First-principles data

Crystal & Space group & Case & Theory & Remark & Result \\
\hline
a-In–Ga–Zn–O with cation ratio In:Ga:Zn = 2:2:1 & - & O atom (of a hydroxyl; neighbours Ga at 1.93 Å (which has 4 O), Zn at 2.05 Å (4 O), In at 2.24 Å (6 O); H at 0.980 Å; 0.98 Å from the defect) at interstitial H (charge +1; as a hydroxyl; nearest metals Ga at 2.4 Å, Zn at 2.6 Å, In at 2.7 Å, Ga at 2.8 Å and In at 2.9 Å), 1 eV broadening, energies calibrated against the measured ZnO peak & r2SCAN with a full core hole & not checked against measurements; a learned potential made the glass & peak cross-section of the O K-edge absorption (the only peak) 1.77 Mb \\
Mo$_3$Si & Pm-3n, #223 & Co impurity, chemical potentials bounded by the elemental phases or spontaneous vacancy formation, competing compounds not considered & optB86b-vdW on r2SCAN geometries & the same calculation in r2SCAN missed its lab check; this route is in doubt & equilibrium activation energy of diffusion by Mo vacancies, from its most stable site (Mo-rich) 4.76 eV; equilibrium activation energy of diffusion by Mo vacancies, from its most stable site (Si-rich) 3.47 eV \\
Ga_1 on Ru(10-10) & - & - & PBEsol & the same calculation in r2SCAN+rVV10 missed its lab check on metal adatoms & adsorption energy from the free atom (negative if bound) -4.459 eV \\
GaN & - & substitutional aluminum impurity at the gallium site paired with a substitutional boron impurity at the gallium site (Al$_{Ga}$–B$_{Ga}$), charge +1, Cs symmetry, local vibrational mode: the 5th highest of 10 found about its light atoms, in a phonon gap & r2SCAN & its lab check passed, but had no case like this; further local modes may be missing & isotope shift of the harmonic wavenumber (¹⁰B in place of ¹¹B at the defect's B) 0.2 cm-1; isotope shift of the harmonic wavenumber (¹⁵N in place of ¹⁴N at an N 1.88 Å from the defect's Al) -4.9 cm-1 \\
beta-Si$_3$N$_4$ & - & substitutional boron impurity at the silicon site paired with a substitutional titanium impurity at the silicon site (B$_{Si}$–Ti$_{Si}$), q = -1 & r2SCAN & such values missed their lab check & initial-state N 1s binding-energy shift from the perfect crystal (one atom 0.9 Å from the defect's centre) -1.00 eV; initial-state N 1s binding-energy shift from the perfect crystal (one atom 1.8 Å from the defect's centre) -0.57 eV; initial-state N 1s binding-energy shift from the perfect crystal (mean over 2 atoms 2.6 Å from the defect's centre, the lower in value of 2 sorts there) -0.95 eV; initial-state N 1s binding-energy shift from the perfect crystal (mean over 2 atoms 2.6 Å from the defect's centre, the higher in value of 2 sorts there) -0.84 eV; initial-state Si 2p binding-energy shift from the perfect crystal (one atom 2.6 Å from the defect's centre) -0.67 eV; initial-state N 1s binding-energy shift from the perfect crystal (one atom 3.1 Å from the defect's centre) -0.64 eV \\
perovskite-phase KNbO$_3$ & - & (110) epitaxial film, -2% in-plane biaxial strain, Amm2 (No. 38), a$_{pc}$ ≤ b$_{pc}$, single-domain, T = 0 K, strain held fixed & LDA & the same calculation in r2SCAN+rVV10 missed its lab check; the cell is polar, so this may be a frozen ferroelectric's response; r2SCAN+rVV10 missed a lab check of how strain shifts anatase's soft mode & polarization induced by 1 MV/cm (normal to the film, in the softer sense) 3.64 μC/cm²; energy density stored at 1 MV/cm (normal to the film, in the softer sense) 1.86 J/cm³ \\
Li atom inserted into amorphous Ti$_{38}$B$_{25}$N$_{37}$ & - & initially placed in the largest voids and relaxed, averaged over sites & r2SCAN & a learned potential made the glass & Bader charge of Li (at rest) 0.87 e; Bader volume of Li (at rest) 2.9 Å³; magnetic moment of Li (at rest) 0 μB; distance from Li to its nearest atom (at rest) 1.99 Å \\
diamond(100)-(2×1), with one H on each dimer atom, after replacing 7.9 H per nm² by F & - & cell area 1.01 nm² & HSE06//r2SCAN+rVV10 & r2SCAN+rVV10 missed its lab check on level shifts & shift of the vacuum level from the unmodified surface (against the potential deep in the slab) 2.47 eV \\
amorphous GaZnO_x (Ga/Zn = 1/1) & - & O atom (bonded to 3 Ga at 1.89 Å), undefected host, quenched structure no. 5 & r2SCAN & such values missed their lab check; a learned potential made the glass & quadrupole coupling C_Q of ¹⁷O 4.73 MHz; field-gradient asymmetry η 0.26 \\
hydroxylated monoclinic HfO$_2$(-111) with 2.3 terminal and 2.3 bridging OH/nm² & - & reaction W(CO)6 → W(CO)5* + CO (neutral ligand's displacement), surface supercell of 1.31 nm² & rev-vdW-DF2//r2SCAN+rVV10 & not checked against measurements; a more strongly bound state lies off this path; the barrier may be largely the molecule's release from another site & activation barrier (from the adsorbed state) 1.34 eV; overall barrier (largest rise from any state to a later one, desorption included) 1.34 eV \\
vapor-phase oxidative addition (OA) step CuCl + GeH$_4$ → CuH(GeH$_3$)Cl & - & - & CCSD(T)//ωB97X-D3(BJ) & the same calculation in ωB97M-V missed its lab check on transition metals' reaction enthalpies; a large T1 diagnostic; a species has a lower, rearranged form; a species is a high-lying triplet, not what would really form & reaction enthalpy at 298 K 188.5 kJ/mol \\
amorphous InGaO_x (In/Ga = 1/2) & - & In atom (bonded to 6 O and 1 H; to 6 O without the defect; 2.11 Å from the defect) at an O vacancy with one H 2.3 Å away (charge -1; as H on metal; the missing O was bonded to 1 In and 3 Ga; the metals nearest to the vacant site are Ga at 1.6 Å, Ga at 1.7 Å, Ga at 2.3 Å, In at 2.7 Å and Ga at 3.3 Å) & r2SCAN & such values missed their lab check, which had only other elements; a learned potential made the glass; metals trap two of the electrons, and in HSE06 such forms are almost never as stable as charge +1 & quadrupole coupling C_Q of ¹¹⁵In 134 MHz; field-gradient asymmetry η 0.43 \\
4H-SiC & - & substitutional beryllium impurity at the silicon site paired with a substitutional vanadium impurity at the silicon site, energetically preferred configuration in each charge state & HSE06 & not checked against measurements & lowest principal value of the elastic dipole (positive if it expands the crystal) (charge -2, Fermi level at the valence band top) 1.8 eV; middle principal value of the elastic dipole (positive if it expands the crystal) (charge -2, Fermi level at the valence band top) 4.5 eV; highest principal value of the elastic dipole (positive if it expands the crystal) (charge -2, Fermi level at the valence band top) 6.3 eV \\
CH$_3$OH* dissociating to CH$_3$* + OH* on Ir(211) carrying 1.6 preadsorbed (EtCp) per square nanometre & - & A = 1.82 nm² & r2SCAN+rVV10//rev-vdW-DF2 & not checked against measurements & reaction energy (each species adsorbed separately) -1.35 eV \\
HfO$_2$ on SiO$_2$ (both amorphous) & - & Si atom (bonded to 4 O at 1.59 to 1.67 Å; 2.2 Å from the defect's centre; 1.0 Å into the amorphous SiO2 from the interface) at interstitial H (charge +1; 0.1 Å into the amorphous SiO2 from the interface) in a stack & HSE06 ΔSCF & atoms' shifts narrowly missed their lab check; one small model of the interface; the frozen core made Si's shifts 12% too large in test molecules & core-level Si 2p binding-energy shift (relative to the same atom without the defect) 1.05 eV \\
clean Rh(111) surface & - & N atom (bonded to 3 C and Al) of intact adsorbed AlH3(NMe3), areal coverage of 1.01 per square nanometer & r2SCAN+rVV10 & partly dissociated, with a bond stretched by over 18% & bond length N-C 1.48 Å; bond length N-Al 1.98 Å; height above the adsorbate-free surface's top heavy atom 3.8 Å \\